We ran rev-vdW-DF2//r2SCAN+rVV10 on the reaction Si2H6(g) → Si2H5* + H* (dissociative adsorption) at the two atoms of one dimer (bare Ge and bare Ge) on clean Ge(001)-2×1, strained by +1.5% in its plane (2.64 nm² cell) (remark: r2SCAN+rVV10 missed its lab check on barriers) and found that its activation barrier from the adsorbed state is 0.55 eV, its transition-state energy relative to the separated reactants is 0.11 eV, its reverse barrier is 1.52 eV and its overall reaction barrier, maximum energy rise from any state to a subsequent state is 0.55 eV. When a C atom (in C4H12NSi; bonded to 3 H and C; one of 2 alike) of reacted SiH2(NEt2)2 (split into C4H12NSi (on O) and C4H10N (on Si)) on dried a-SiO₂ with strained, exposed Si atoms and 1.4 free OH groups per nm² (adsorbed at a surface density of 0.69 × 10¹⁴ per cm²) is calculated with PBEsol ΔSCF on r2SCAN+rVV10 geometries (remark: not checked against measurements; one small patch, and a learned potential made the glass; the surface is metastable, as it has a lower form; other products may be lower), the core-level C 1s binding-energy shift (relative to C bonded to 3 H and C in gaseous SiH2(NEt2)2) is 0.22 eV. When 4H-SiC (P63mc) with As on 2.08% of the Si sites (1.0×10²¹ cm⁻³) (periodic array of neutral dopants, site beside 4 C (quasi-cubic), at the undoped r2SCAN lattice, site symmetry 3m, no spin-orbit coupling) is calculated with HSE06 on r2SCAN geometries (remark: not checked against measurements; another form is close in energy, and other methods may prefer it), the E_V(doped) − E_V(undoped) with the host cores aligned is -0.033 eV, the spectral weight retained by the valence band edge is 99 %, the projection of the VBM state onto As is 0.4 %, the E_C(doped) − E_C(undoped) with the host cores aligned is -0.072 eV, the retained spectral weight at the conduction band minimum (CBM) is 99 % and the As share of the CB edge is 3.7 %. When an O atom (bonded to 3 In and 1 Zn; 3.26 Å from the defect) at interstitial H (charge -1; as a hydroxyl; nearest metals In at 2.4 Å, In at 2.5 Å, Ga at 2.6 Å, Zn at 2.7 Å and Zn at 2.8 Å) in a-InGaZnO (In:Ga:Zn = 3:1:2) is calculated with r2SCAN meta-GGA (remark: not checked against measurements; a learned potential made the glass; metals trap two of the electrons, and in HSE06 such forms are almost never as stable as charge +1; without the cell's charged background, about 0.2 eV higher per unit of positive charge; with the core hole its sign may differ), the initial-state O 1s core-level binding energy shift relative to the O average in the defect-free film is -0.24 eV and the initial-state O 1s core-level shift (CLS) from the same atom's binding energy in the pristine structure is -0.15 eV. When the band of the Ge-F stretch of F bonded to Ge (6 modes per cell) on fluorinated rutile GeO2(110), with 5.6 terminal F and 5.6 bridging F per nm² (in-plane cell area of 1.1 nm²) is calculated with DFT (PBEsol) (remark: not checked against measurements; rough, from few k-points), the absolute IR intensity A per cell (E ∥ surface, both directions summed) is 0.0 km/mol. When an excess Y atom in non-crystalline SiO₂ (+1 charge state, Fermi level at the middle of the gap, averaged over supercells using the most stable site in each) is calculated with r2SCAN+rVV10 on r2SCAN geometries (remark: not checked against measurements; a learned potential made the glass), the solution energy relative to bulk Y is -1.52 eV and the solution energy referenced to the isolated Y atom is -5.86 eV. We ran rev-vdW-DF2 on the conversion of surface-bound H₂O to surface-bound OH and one H adatom on Ru(101̄5) with acac preadsorbed at an areal density of 1.8 nm⁻² (1.69 nm² cell, acac: acetylacetonate) (remark: this method missed its lab check on clean surfaces' barriers; the barrier may be far too high, as the path may not begin at the reactant's lowest pose; the clean surface's cell may differ in width) and found that its transition-state destabilization relative to the clean surface, both energies referenced to the gas (positive = less stable) is 0.24 eV. When a C atom (bonded to H and 2 C; C-C 1.35 to 1.46 Å; the lower in binding energy of 2 such) of gaseous 1-isopropylcyclopentadiene (iPrCpH) (isolated, in vacuum) is calculated with PBEsol ΔSCF on r2SCAN+rVV10 geometries, the C 1s ionization potential (IP, relative to vacuum, aligned to one experimental line) is 289.88 eV and the ΔBE(C 1s) vs. gas-phase CH₄ (reference C bonded to 4 H) is -0.96 eV. We ran rev-vdW-DF2 on r2SCAN+rVV10 geometries on Sb/1H-WSe₂ free-standing monolayer with a four-Se vacancy cluster made of two adjacent empty columns (one Sb atom) (remark: the same calculation in r2SCAN+rVV10 missed its lab check) and found that its binding energy at the most stable site, relative to the free atom (positive = bound) is 3.26 eV, its energy at the top of the pass-through barrier, relative to the atom far from the sheet is -1.41 eV, its ΔE_min (ref. adatom on pristine sheet) is -2.96 eV and its energy of the penetration transition state referenced to the adatom on the pristine sheet is -1.11 eV. When a single adsorbed iridium atom on (111)-oriented copper strained 1.5% in biaxial tension is calculated with transition-state theory on PBEsol with r2SCAN+rVV10's prefactor (remark: not checked against measurements; functionals disagree on its spin; only a scale, as the barrier is under 3 kT), the single-path hopping rate in the most favourable direction at 100 °C is 9.7e+10 s⁻¹, the single-path hopping rate in the most favourable direction at 250 °C is 2.2e+11 s⁻¹ and the single-path hopping rate in the most favourable direction at 400 °C is 3.3e+11 s⁻¹. We ran r2SCAN meta-GGA on an In atom (bonded to 4 O and 1 H; to 5 O without the defect; 2.07 Å from the defect) at an O vacancy holding two H (charge +2; as one H on metal and a hydroxyl; the missing O was bonded to 1 In, 1 Ga and 1 Zn; nearest metals Ga at 1.8 Å, In at 2.1 Å, Zn at 2.6 Å, Ga at 3.1 Å and Zn at 3.8 Å) in amorphous InGaZnO4 of low density (4.75 g/cm³) (remark: not checked against measurements; a learned potential made the glass; without the cell's charged background, about 0.2 eV higher per unit of positive charge; with the core hole its sign may differ) and found that its initial-state In 1s core-level binding energy shift relative to the In average in the defect-free film is 0.92 eV and its initial-state In 1s core-level shift (CLS) from the same atom's binding energy in the pristine structure is 0.83 eV. When R3m InGaZnO₄ with 25% of the Ga atoms replaced by Nb (3.1×10²¹ cm⁻³) (crystalline, Ga and Zn in distinct layers, ordered neutral dopants, lattice constants fixed at pristine r2SCAN values, dopant site symmetry m, SOC neglected) is calculated with LAK on r2SCAN geometries (remark: not checked against measurements; another form is close in energy, and other methods may prefer it; dopant states pin the Fermi level, so the carrier count is an estimate), the mean energy of the minority-spin Nb d level in the conduction band (above the valence band edge) is 4.92 eV, the bottom of the minority-spin Nb d level in the conduction band (above the valence band edge) is 4.29 eV, the top of the minority-spin Nb d level in the conduction band (above the valence band edge) is 5.58 eV, the occupancy of the minority-spin Nb d level in the conduction band is 0.0 % and the share on Nb of the minority-spin Nb d level in the conduction band is 64 %. When C replacing Si at the (103)[010] STGB in C11b WSi₂ (1 solute atom per 1.00 nm²) is calculated with RPBE (remark: not checked against measurements; the solute relaxes over 1 Å off that site), the segregation energy at the most stable site, relative to a substitutional site in bulk WSi₂ (negative = favorable segregation) is -1.09 eV. When an O atom (bonded to 2 In and 1 Zn; to 3 In and 1 Zn without the defect; 1.66 Å from the defect) at interstitial H (charge -1; as a hydroxyl; nearest metals In at 2.5 Å, Zn at 2.6 Å, In at 2.7 Å, In at 2.9 Å and In at 2.9 Å) in amorphous In-Zn oxide (In:Zn = 2:1) is calculated with r2SCAN meta-GGA (remark: not checked against measurements; a learned potential made the glass; it may ionize in a larger cell; metals trap two of the electrons, and in HSE06 such forms are almost never as stable as charge +1; includes a lasting rearrangement of the glass; without the cell's charged background, about 0.2 eV higher per unit of positive charge; with the core hole its sign may differ), the initial-state O 1s core-level binding energy shift relative to the O average in the defect-free film is 0.05 eV and the initial-state O 1s core-level shift (CLS) from the same atom's binding energy in the pristine structure is -0.73 eV. When the PtO + Br⁺ + 2e⁻ channel in the electron ionization of gas-phase PtOBr is calculated with B2GP-PLYP-D3(BJ)//ωB97X-D3(BJ) (remark: not checked against measurements; a ground state's spin is unsure), the E_th (thermochemical, 0 K) is 14.28 eV. We ran r2SCAN+rVV10 on the reaction O-[C3H9Si]* + Hf(NMe2)4 → O-Hf(NMe2)3* + [C3H9Si]NMe2 (Hf(NMe2)4 = tetrakis(dimethylamido)hafnium) at a full inhibitor layer of (dimethylamino)trimethylsilane (bound by SiMe3(NMe2) + H* → SiC3H9* + C2H7N; 3.0 per nm²), less one molecule per cell, on hydroxylated m-ZrO₂(1̄11) surface (4.5 bridging OH/nm²) (A = 1.33 nm² per cell) (remark: not checked against measurements; the separated products may be too high) and found that its net reaction energy with reactants and products at infinite separation is -0.53 eV. When the Σ17 (530)[001] symmetric tilt grain boundary in rock-salt TiN is calculated with r2SCAN meta-GGA (remark: not checked against measurements), the work of separation W_sep to relaxed, clean crystal surfaces is 2.73 J/m² and the energy per unit area to cleave the defect-free crystal along the boundary planes is 4.90 J/m². When the Σ33 (714)[112̄] symmetric tilt grain boundary in CsCl-type RuAl is calculated with r2SCAN meta-GGA, the radius of the largest empty sphere, measured to the nearest atom center is 2.15 Å. We ran rev-vdW-DF2//r2SCAN+rVV10 on the reaction BCl3(g) → BCl2* + Cl* (dissociative adsorption) at two neighbouring atoms of a step's edge (bare Si and bare Si) on otherwise H-passivated Si(001)-2×1 surface with non-rebonded SB steps (A = 4.73 nm² per surface cell) (remark: not checked against measurements) and found that its precursor-state adsorption energy before reaction (negative = bound) is -0.84 eV and its reaction energy relative to the separated reactants is -2.37 eV. When the gas-phase reaction vtms → CH3CHCH2 + Si(CH3)2 (vtms: vinyltrimethylsilane, SiC5H12) is calculated with ωB97M(2)//PBE0-D3(BJ) (remark: not checked against measurements), the ΔH_rxn at 298 K is 260.3 kJ/mol. When free-standing TiO₂(001) (α-PbO₂-type parent phase, Pbcn, No. 60, thickness of 7 cation layers) (indexed with a = 4.5 Å, b = 5.5 Å, c = 4.9 Å, no adsorbates) is calculated with one-shot HSE06 on r2SCAN+rVV10 orbitals and geometries (remark: not checked against measurements; one-shot gaps come out too wide in this compound; the k-mesh can miss a band edge), the electron affinity averaged over both surfaces is 3.45 eV and the theoretical band gap (counting any surface states) is 4.50 eV. We ran r2SCAN+rVV10 on H₂Se(ads) on a-Al₂O₃, OH site density 7.2 /nm² (adsorbed as the whole molecule, 0.90 per square nanometre) (remark: one small patch, and a learned potential made the glass; the surface is metastable, as it has a lower form) and found that its E_def,surf is 0.04 eV, its deformation energy of the adsorbate is 0.02 eV, its interaction energy (E_int) of the distorted fragments, adsorbate and surface is -0.64 eV, its nonlocal vdW term of the adsorption energy is -0.13 eV, its adsorption-induced change in zero-point energy is 0.06 eV and its largest harmonic wavenumber of the adsorbed species is 2247 1/cm. We ran ωB97X-D3(BJ) on the gas-phase oxidative addition Pt(CH3)2(cod) + SiH4 → PtH(SiH3)(CH3)2(cod) (cod: 1,5-cyclooctadiene) (remark: a species has a lower, rearranged form) and found that its molar reaction entropy Δ_rS at T = 298 K and p = 1 bar is -148.1 J/(mol K) and its zero-point energy difference (products minus reactants) is 12.8 kJ/mol. We ran r2SCAN ΔSCF on HSE06 geometries on an N atom (bonded to 1 H at 1.01 Å and 2 Si at 1.73 to 1.75 Å; bonded to the added H; 0.7 Å into the 4H-SiC from the interface) at a Si vacancy with added 4 H (charge 0; 1.9 Å into the 4H-SiC from the interface) in a stack of N-incorporated SiO₂ on 4H-SiC(112̄0) (remark: atoms' shifts narrowly missed their lab check; one small model of the interface) and found that its BE(N 1s) from the valence-band edge E_V of 4H-SiC after calibration against a single measured line is 396.96 eV. When an unsupported (111) nanosheet comprising 2 cationic layers of orthorhombic Pca21-Hf₀.₅Zr₀.₅O₂ (polar axis: c, ordering: alternate Hf/Zr planes, surface substitution: O → 2 F, count on each face: 4 per 45 Å² cell) is calculated with r2SCAN+rVV10 (remark: not checked against measurements; it may have no barrier to the lower form; only metastable), the ratio of mid-film to bulk polar displacement along the bulk polar direction is 91 %, the in-plane polar displacement of cations relative to anions at the film centre (magnitude) is 0.244 Å and the cation off-centering with respect to the anion sublattice in the middle of the film, toward the positive face is 0.115 Å. When an O atom (bonded to 1 In and 3 Zn; 3.80 Å from the defect) at an O vacancy holding two H (charge +2; as one H on metal and a hydroxyl; the missing O was bonded to 1 In and 3 Zn; nearest metals Zn at 2.0 Å, Zn at 2.3 Å, Zn at 2.4 Å, In at 2.4 Å and Zn at 3.2 Å) in amorphous In-Zn oxide (In:Zn = 1:3) is calculated with r2SCAN meta-GGA (remark: not checked against measurements; a learned potential made the glass; without the cell's charged background, about 0.2 eV higher per unit of positive charge; with the core hole its sign may differ), the initial-state O 1s core-level binding energy shift relative to the O average in the defect-free film is -0.09 eV and the initial-state O 1s core-level shift (CLS) from the same atom's binding energy in the pristine structure is 0.00 eV. We ran r2SCAN-D4/SMD//B3LYP-D4 on the aqueous oxidation of the Ga-P bond of Ga(OH)2(H2O)-PH2 (a cluster model of GaP) by H2O2 with H3O⁺ (3 further explicit waters, etchant at 1 mol/L, its parts already together, multistep oxidation) (remark: this method missed its lab check; includes the metal's uptake of water; the metal may hold too few waters) and found that its Gibbs energy of the third intermediate relative to the separated reactants (with the bond whole and a new group other than water on the metal after the oxidant has split, 25 °C) is -369.0 kJ/mol, its fourth transition-state free energy with respect to infinitely separated reactants (2 hydrogen transfers, 25 °C) is -355.7 kJ/mol, its Gibbs energy of the fourth intermediate relative to the separated reactants (with the bond whole and a new group other than water on the metal after the oxidant has split, 25 °C) is -358.2 kJ/mol, its Gibbs free energy of the fifth transition state (Ga–P bond cleavage) relative to the separated reactants at 25 °C is -346.3 kJ/mol and its G(product complex) − G(separated reactants) at 25 °C is -387.4 kJ/mol. We ran r2SCAN meta-GGA on titanium diboride (P6/mmm) and found that its unit-cell edge length a is 3.027 Å and its lattice constant c is 3.228 Å. Experimentally, it has a = 3.03, c = 3.22 Å (hexagonal). When the reaction MoO(OH)* + H* → MoO* + H2O* on Mo(110) is calculated with RPBE//rev-vdW-DF2 (remark: the saddle is only one stage's, and another may be higher; DFT didn't follow the whole path), the barrier height from the separately adsorbed reactants is 1.79 eV. We ran PBEsol ΔSCF on r2SCAN+rVV10 geometries on a C atom (bonded to 3 H and Al; one of 4 alike) of gaseous isopropoxodimethylaluminium dimer ([AlMe2(OiPr)]2) (isolated, in vacuum) (remark: its lab check passed, but lacked some of these elements) and found that its C 1s ionization potential (IP, relative to vacuum, aligned to one experimental line) is 289.01 eV and its ΔBE(C 1s) vs. gas-phase CH₄ (reference C bonded to 4 H) is -1.83 eV. We ran harmonic transition-state theory on r2SCAN+rVV10//rev-vdW-DF2 on cyclo[CH₂CH₂CHCHCH]* → CpH* + H* on Co(0001) (remark: the same calculation in rev-vdW-DF2 missed its lab check on barriers) and found that its base-10 logarithm of the forward reaction rate constant in s⁻¹ at 200 °C is 11.9, its base-10 logarithm of the forward reaction rate constant in s⁻¹ at 300 °C is 12.1, its base-10 logarithm of the forward reaction rate constant in s⁻¹ at 400 °C is 12.3 and its log₁₀(k_−1/s⁻¹), reverse step, per site with θ = 1 for each reacting adsorbate, T = 300 °C is 7.4. When a W atom (bonded to 2 O at 2.13 to 2.17 Å and 8 W at 2.63 to 3.25 Å; in the electrode's outer plane) in a stack of monoclinic HfO₂(010) film with W(110) top and bottom electrodes and 5.6 × 10¹⁴ cm⁻² of extra oxygen is calculated with PBEsol ΔSCF on r2SCAN geometries (remark: atoms' shifts narrowly missed their lab check; one small model of the interface), the BE(W 4f7/2) from the Fermi level after calibration against a single measured line is 31.58 eV, the W 4f BE shift vs. the electrode-interior average is 0.44 eV, the W 4f core-level shift in the initial-state approximation, referenced to the mean line inside the electrode is 0.62 eV and the core-hole screening contribution to the W 4f binding energy shift from the average line position inside the electrode is -0.18 eV.